With r²SCAN-D4/SMD//B3LYP-D4, we obtain for the aqueous cleavage of the B-O bond of [BF3-OSiH3]⁻ (a cluster model of borosilicate glass) by water (helped by H3PO4) (3 further explicit waters, etchant at 1 mol/L, an alternative to the lowest path found, dissociative path) (remark: this method missed its lab check; rough, as a constrained structure stands in for a saddle) a largest free energy barrier at 25 °C measured from the reactants or any preceding minimum of 126.0 kJ mol⁻¹. With r²SCAN, we obtain for Si_Al–Y_Al in alpha-Al₂O₃ (charge +1, atom: Y with 9 O at 2.05 to 2.99 Å, part of the defect) an Y Bader charge q (ground state) of 2.17 e. With HISS, we obtain for the B_C defect near the polar-face SiO₂/4H-SiC interface (1.3 Å into the 4H-SiC from interface 1, the Si face, (0001), of 4H-SiC against SiO2) (remark: one site in one model; the same calculation in HSE06 missed its lab check) a defect level (0/-1) above EV of 4H-SiC of 0.91 eV. With PBEsol ΔSCF on r²SCAN+rVV10 geometries, we obtain for a C atom (in C5H7NiO2; bonded to H and 2 C) of the adsorbed product of the step O-H* + Ni(acac)2 → O-Ni(acac)* + Hacac on OH-terminated α-cristobalite SiO₂(101) bearing 4.9 single Si–OH groups per square nanometer (coverage 0.61 per nm²) (remark: not checked against measurements; the product may have lower forms) a core-level C 1s binding-energy shift (relative to C bonded to H and 2 C in gaseous Ni(acac)2) of 0.50 eV. Calculations on the V_Pd–Cl complex in Pd₂Si [P6̄2m] (the lowest of the inequivalent Pd sites, Cl next to 6 Pd and 5 Si, host Si displaced off the lattice sites) with r²SCAN yield a minimum Cl-Pd distance of 2.58 Å, a minimum Cl-Si distance of 2.87 Å, an off-center displacement of Cl from the vacancy at the nearest ideal Pd site of 1.01 Å and an off-centre distance of Cl from the nearest Si vacancy site of 2.0 Å. Calculations on Al₃Nb [I4/mmm] (D022 structure, in compression along [100], other stresses relaxed) with r²SCAN (remark: past the first instability in r2SCAN) yield a lowest phonon frequency at 12% compressive strain (small-supercell wavevectors, translational modes excluded, negative if imaginary) of -2.18 THz. Calculations on Co(CH₃C(O)CHC(CH₂)O)(acac)2(ads) → Co(acac)2(ads) + CH₃C(O)CHC(CH₂)O(ads) on Co(0001) (acac: acetylacetonate) with r²SCAN+rVV10//rev-vdW-DF2 (remark: the same calculation in rev-vdW-DF2 missed its lab check; its magnetic state may differ from rev-vdW-DF2's; close to its periodic image, so may depend on the cell's size; only an estimate, as no saddle converged) yield a forward barrier Ea,fwd, referenced to the adsorbed reactant of 1.75 eV. With HSE06-D3(BJ)//r²SCAN+rVV10, we obtain for the etch step (*N)(*O)2Si(OH) + H2O(g) + H2O(g) → (*N)(*O)Si(OH)2 + *OH + H2O(g) (H2O breaking the Si-O back bond, with a second H2O as the proton's relay) on NH₂/OH/NH-terminated a-Si₂N₂O (1.7, 3.4 and 3.4 groups/nm², respectively) (at the Si that starts bonded to O at 1.62, O at 1.63, O at 1.63 and N at 1.71 Å, whose 1.63 Å bond breaks, 1.18 nm² cell) (remark: one patch of a glass that a learned potential made; one site of one small amorphous model; the surface is metastable, as it has a lower form) a calculated HOMO–LUMO gap of the thin slab before the step, including surface states of 5.24 eV, a position of the slab's highest filled level prior to reaction, with the vacuum level set to zero of -6.43 eV and an E_LUMO − E_vac of the slab before reaction of -1.19 eV. Calculations on one impact of a neutral 75 eV Ar atom on bare W(110) (incident along the normal, aimed at a point 0.1 Å from the highest W atom, on a line that passes 0.10 Å from W at the top and 1.48 Å from W 2.1 Å below the top, slab at 0 K, depths below the host's highest atom, negative above it) with r²SCAN molecular dynamics (remark: one trajectory, not a mean) yield a kinetic energy of the projectile at t = 21.7 fs of 19.69 eV, a kinetic energy of the projectile at t = 27.2 fs of 33.69 eV, a kinetic energy of the projectile at t = 32.3 fs of 34.61 eV, a kinetic energy of the projectile at t = 37.3 fs of 34.82 eV and a kinetic energy of the projectile at t = 42.3 fs of 34.83 eV. Calculations on calcium interstitial in amorphous hydrogenated silicon, 10 at.% hydrogen (Fermi level at mid-gap) with PBEsol on r²SCAN geometries (remark: not checked against measurements; a learned potential made the glass; no lower charge was tried) yield a thermodynamically stable charge state of 0.00 e. Calculations on one CH4 molecule in a-TiSi₂O₆ (at one cell's bottleneck, in a ring of 1 Ti, 7 Si and 8 O atoms, centred 1.74 Å from the nearest atom of the undisturbed glass, closest contact H to O 2.19 Å) with r²SCAN+rVV10 (remark: a learned potential made the glass) yield a hop length d over the migration barrier of 6.2 Å, a net displacement of the most displaced host atom in the barrier-crossing event of 0.7 Å, a single-jump Ea from the less stable side (coarser settings) of 1.57 eV and an ETS − E(deeper site) for that single hop at coarser settings of 1.73 eV. With r²SCAN + transition-state theory, we obtain for hydrogen interstitial (H_i) in amorphous In-Si oxide with In:Si = 14:1 (remark: a learned potential made the glass; the activation energy is too high, to judge by measurements on In-Ga-Zn oxides) a σEa of the defect diffusion coefficient over samples, charge +1, 100 to 400 °C of 0.15 eV. With r²SCAN+rVV10, we obtain for tetragonal (P4mm) BaTiO₃(001) sandwiched between short-circuited Pt(001) electrodes (17 cation planes thick, ending in TiO2, fcc Pt strained to fit the film, abrupt single-domain model, with Hf in place of all the outermost cations at its top interface, polarized toward the top interface, planes counted from the interface that the polarization points away from) (remark: not checked against measurements) a LDOS at EF (cation plane 13) of 0.00044 per eV per cation, a LDOS at EF (cation plane 14) of 0.00015 per eV per cation, a LDOS at EF (cation plane 15) of 0.011 per eV per cation, a LDOS at EF (cation plane 16) of 0.013 per eV per cation and a LDOS at EF (cation plane 17) of 0.075 per eV per cation. With r²SCAN with half a core hole, we obtain for an O atom (neighbours Ga at 1.82 Å (which has 4 O), Ga at 1.88 Å (4 O), In at 2.11 Å (5 O)) in a-In–Ga–Zn–O with cation ratio In:Ga:Zn = 1:3:2 (defect-free, quenched sample 6, 1 eV broadening, energy scale calibrated to ZnO's measured peak) (remark: not checked against measurements; a learned potential made the glass) an O K-edge XANES peak height (absolute cross section, peak 1 of 3) of 1.15 Mb, an O K-edge XANES peak height (absolute cross section, 2nd of 3 peaks) of 0.94 Mb and a peak absorption cross section σ_peak at the oxygen K edge (3rd peak out of 3) of 0.45 Mb. With HSE06, we obtain for Tc on Ti's site in rutile TiO2 [P42/mnm] (charge +2, spin 1/2, about C2 symmetry, nucleus: Ti with 6 O at 1.93 to 2.07 Å, 3.63 Å from the atom with the most spin, mean of 4 alike) (remark: not checked against measurements) a ⁴⁷Ti quadrupolar coupling constant of -22.9 MHz and a quadrupolar asymmetry parameter ηQ of 0.81. Calculations on a substrate-free layer, 1.1 nm thick, parallel to the (110) plane of Al₃Os₂ [I4/mmm] (5 atomic layers) with r²SCAN yield a density of states at the Fermi level of 0.702 states/(eV atom). Calculations on a Ga atom (in C2H6Ga; bonded to 2 C, and to As of the surface) of reacted GaMe3 (split into C2H6Ga (on As) and CH3 (on Ga)) on clean In₀.₅Ga₀.₅As(110) surface (coverage 0.69 per nm²) with PBEsol ΔSCF on r²SCAN+rVV10 geometries (remark: its lab check passed, but had no case like this; the alloy is an ordered stand-in; other products may be lower) yield a gallium 2p3/2 core-electron binding energy shift (ΔCEBE) from the same level in the substrate of 0.44 eV. With HSE06, we obtain for Cd_Ga–Mn_Ga in hexagonal GaN (charge -1, spin 2, about Cs symmetry, nucleus: Ga with 4 N at 1.95 Å, 3.18 Å from the atom with the most spin, mean of 2 alike) (remark: the sign means little, as η is near 1) a nuclear quadrupole coupling constant (NQCC) of gallium-69 of -1.53 MHz and a quadrupolar asymmetry parameter ηQ of 0.90. Calculations on Zn at the Ir(111)/TaN(0001) coincidence interface with Ta-terminated WC-type TaN (most stable site, one solute atom per 1.02 nm², matched at 16:13 surface cells, rotated by 13.9°, TaN strained by 2.7% and 2.7%) with r²SCAN (remark: an idealized interface, with no sites tried inside the TaN) yield a closest Zn-Ir separation at the solute atom of 2.67 Å, a Bader charge on the Zn solute atom of 0.67 e and a Voronoi atomic volume of segregated Zn of 14.7 Å^3. With r²SCAN, we obtain for an O atom (bonded to 2 In, 1 Ga and 1 Zn; to 1 In, 1 Ga and 1 Zn without the defect; 3.34 Å from the defect) at an O vacancy (charge +2; the missing O was bonded to 1 In and 2 Ga; nearest metals Ga at 1.7 Å, In at 2.4 Å, Ga at 2.9 Å, Ga at 3.0 Å and In at 3.4 Å) in a-In–Ga–Zn–O with cation ratio In:Ga:Zn = 3:2:1 (remark: not checked against measurements; a learned potential made the glass; includes a lasting rearrangement of the glass; without the cell's charged background, about 0.2 eV higher per unit of positive charge; with the core hole its sign may differ) an O 1s BE shift (initial state only) vs. mean O BE of the defect-free film of 0.45 eV and an initial-state O 1s core-level shift (CLS) from the same atom's binding energy in the pristine structure of 0.06 eV. Calculations on silicon native-oxide cluster Si(OSiH₃)₂(SiH₃)-H: Si-H cleavage by aqueous HF₂⁻ with NH₄⁺ (3 further explicit waters, etchant at 1 mol/L, its parts already together, associative path) with PBE0-D3(BJ)/SMD//B3LYP-D4 (remark: this method missed its lab check) yield a largest free energy barrier at 25 °C measured from the reactants or any preceding minimum of 59.9 kJ mol⁻¹ and a base-10 logarithm of the per-bond Eyring rate in s⁻¹ at 25 °C and a pre-associated etchant concentration of 1 mol L⁻¹ of 2.3. With PBEsol (partly with r²SCAN force constants) + T-matrix and Boltzmann transport, we obtain for interstitial P in beta-Ga2O3 [C2/m] (charge +5, no free-carrier scattering, 1e20 defects/cm³, 300 K, relaxation-time approximation) (remark: the same calculation in r2SCAN missed its lab check on dopants that give free carriers; the defect's scattering is probably a little low; rough, as a distortion around the defect is nearly unstable) a frequency below which phonons carry 50% of the heat of 2.1 THz and a MFP below which phonons contribute 50% of the lattice thermal conductivity of 24 nm. With rev-vdW-DF2 with HSE06 band edges, we obtain for Alᵢ in Zn₇MgSe₈ [F4̄3m] (an ordered alloy, with the pure elements as reservoirs) (remark: a lower state may be missing; the guest may have taken a host atom's site; an unsure finite-size correction; not checked against measurements) a formation energy with the Fermi level at midgap of 1.53 eV and a thermodynamically stable charge state at EF = E_VBM + Eg/2 of 3 e. With HSE06, we obtain for Ga on Al's site next to a vacancy of N in wurtzite AlN [P63mc] (net spin 0 μB at charge +1 and 1 μB at charge 0) (remark: such values missed their lab check) an emission FWHM at 0 K for electron capture in charge state +1 of 0.49 eV and a free-to-bound emission linewidth at 0 K (hole capture in charge state 0) of 0.51 eV.